First-principles data

compound & symmetry & system & method & result \\
\hline
TlHoS2 & R-3m & electrons & r2SCAN + SOC & thermoelectric power at 600 K and a carrier density of 1e+18 cm⁻³ -693 μV/K; thermoelectric power at 600 K and a carrier density of 1e+19 cm⁻³ -495 μV/K; thermoelectric power at 600 K and a carrier density of 1e+20 cm⁻³ -298 μV/K; thermoelectric power at 600 K and a carrier density of 1e+21 cm⁻³ -119 μV/K \\
K$_{3}$B$_{6}$O$_{10}$Cl & R3m & at 300 kelvin & DFT-r2SCAN & frequency below which phonons contribute 50% of κ$_{L}$ in 100 nm grains 88 cm-1; frequency below which phonons contribute 90% of κ$_{L}$ in 100 nm grains 567 cm-1 \\